{"formula": "Pd4Se", "sg": "P-421c", "case": "+3.6% uniaxial strain along [001]", "xc": "DFT (r2SCAN)", "remark": "without LO-TO splitting", "highest phonon wavenumber at q = 0 (without LO–TO splitting) [cm-1]": 220}
{"formula": "LiRhSe2", "sg": "R3m", "xc": "DFT-PBEsol", "E_f [eV atom⁻¹]": -0.70}
{"formula": "ordered Na0.5Li1.5O", "sg": "P-4m2", "xc": "DFT (r2SCAN)", "conduction-band effective mass [m_0]": 0.59}
{"formula": "YZn2Ge", "sg": "P4/mmm", "xc": "hybrid DFT (HSE06)", "DOS within ~0.2 eV of E_F [states/eV per atom]": 0.235, "average v_F [10⁵ m/s]": 10.70, "G_Hill [GPa]": 52.26, "Hill-averaged Young's modulus [GPa]": 126.4, "elastic tensor component C11 [GPa]": 145.6, "elastic tensor component C12 [GPa]": 60.94}
{"formula": "La2PtCuZn4", "sg": "Amm2", "xc": "vdW-DF-cx", "DOS within ~0.2 eV of E_F [states/eV per atom]": 0.460}
{"formula": "Sr2PdCu", "sg": "R3m", "case": "-3% biaxial strain in the (11-20) plane", "xc": "hybrid DFT (HSE06)", "frequency of the lowest Γ-point optical mode (negative values denote imaginary frequencies) [cm-1]": 71.29}
{"formula": "ZnSn4SeTe4", "sg": "I4mm", "xc": "DFT-PBEsol", "atomic volume [Å³ per atom]": 28.5}
{"formula": "Al2ZrO5", "sg": "Cmcm", "xc": "DFT-PBEsol", "conduction-band effective mass [m_0]": 1.46}
{"formula": "RbCdP", "sg": "P-6m2", "xc": "HSE03", "calculated lowest direct bandgap [eV]": 0.786}
{"formula": "AlB5N6", "sg": "P3m1", "case": "+1.5% biaxial strain in the (0001) plane", "xc": "GFN1-xTB (tight binding)", "energy relative to the unstrained structure [meV/atom]": 7.007, "⟨σ_∥⟩ (tension positive) [GPa]": 10.74}
{"formula": "ordered Si0.5Ge0.125Sn0.375", "sg": "Pmm2", "case": "external pressure of 2 GPa", "xc": "DFT-PBEsol", "atomic volume [Å³ per atom]": 24.5}
{"formula": "PbRuF6", "sg": "R-3", "xc": "DFT-PBEsol", "calculated density [g cm⁻³]": 5.314, "average nearest-neighbor distance [Å]": 1.988, "cell length a [Å]": 5.483, "c-axis lattice parameter [Å]": 15.21, "average Ru-site bond length (6 nearest neighbors) [Å]": 1.922}
{"formula": "Be3ZnSe4", "sg": "Amm2", "xc": "PET-OMat-S (machine-learned potential)", "remark": "without LO-TO splitting", "highest phonon wavenumber at q = 0 (without LO–TO splitting) [cm-1]": 553}
{"formula": "ordered HgSe0.4Te0.6", "sg": "R3m", "case": "constrained to the Cd5Se2Te3 lattice", "xc": "DFT (r2SCAN)", "frequency of the lowest Γ-point optical mode (negative values denote imaginary frequencies) [cm-1]": 14.74}
{"formula": "MgScPtRh", "sg": "F-43m", "xc": "hybrid DFT (HSE06)", "remark": "doubtful", "DOS within ~0.2 eV of E_F [states/eV per atom]": 0.295}
{"formula": "MoTaSnSe6", "sg": "P3m1", "xc": "r²SCAN+rVV10", "atomic volume [Å³ per atom]": 22.9}
{"formula": "AgAuAl2O4", "sg": "P-6m2", "xc": "DFT (r2SCAN)", "cell length a [Å]": 2.890, "c-axis lattice parameter [Å]": 12.24, "calculated density [g cm⁻³]": 7.931, "average nearest-neighbor distance [Å]": 1.967, "shortest bond length from Al to its first coordination sphere [Å]": 1.916, "longest Al bond length in the first coordination shell [Å]": 1.921}
{"formula": "Ba2Cu3AgO4", "sg": "C2/m", "xc": "r²SCANh", "calculated lowest direct bandgap [eV]": 2.642}
{"formula": "Na2SrPbCl6", "sg": "R3", "xc": "DFT (r2SCAN)", "frequency of the lowest Γ-point optical mode (negative values denote imaginary frequencies) [cm-1]": 62.53, "average high-frequency dielectric constant": 2.853, "orientationally averaged refractive index in the long-wavelength limit": 1.689, "signed birefringence (n_ε − n_ω)": -0.013}
{"formula": "CrMoNi10", "sg": "I4/mmm", "xc": "DFT (r2SCAN)", "remark": "doubtful", "E_f [eV atom⁻¹]": 0.04}
{"formula": "InCrO2", "sg": "R-3m", "case": "under biaxial strain of +1% in the (11-20) plane", "xc": "optB88-vdW", "DOS within ~0.2 eV of E_F [states/eV per atom]": 0.267, "average v_F [10⁵ m/s]": 2.206, "largest on-site spin moment [μ_B]": 2.811}
{"formula": "CoZnSi", "sg": "P21/m", "case": "on the lattice of CoAlSi", "xc": "DFT (r2SCAN)", "electron-phonon resistivity at 300 K [uOhm cm]": 18.7}
{"formula": "LaAuOS", "sg": "Cmme", "xc": "DFT (r2SCAN)", "incompressibility [GPa]": 84}
{"formula": "ordered Ga0.2Al0.8P0.4As0.6", "sg": "I-4m2", "case": "under uniaxial strain of +1.5% in the [110] direction", "xc": "DFT-PBEsol", "atomic volume [Å³ per atom]": 21.9}